We ran r2SCAN on Ga$_2$O$_3$Si (Pnma) and found that its formation energy is -1.99 eV per atom.
We ran HSE06 on In$_6$MgNa$_8$S$_{16}$Ti (R-3m) and found that its formation energy is -1.08 eV per atom.
We ran r2SCAN on CaIrLa$_2$O$_6$ (P2$_1$/m) and found that its formation energy is -2.77 eV per atom.
We ran r2SCAN+rVV10 on As$_3$AuTh$_4$ (R-3m) and found that its formation energy is -1.32 eV per atom.
We ran r2SCAN+rVV10 on Al$_2$GeSe$_6$Zn (P2) and found that its formation energy is -0.76 eV per atom.
When AlHLiO (P2/m) is calculated with r2SCAN+rVV10, the formation energy is -1.50 eV per atom.
When CrO$_4$W (I4$_1$md) is calculated with r2SCAN+U, the formation energy is -2.25 eV per atom.
We ran r2SCAN+rVV10 on IrO$_5$P$_2$ (P1) and found that its formation energy is -1.79 eV per atom.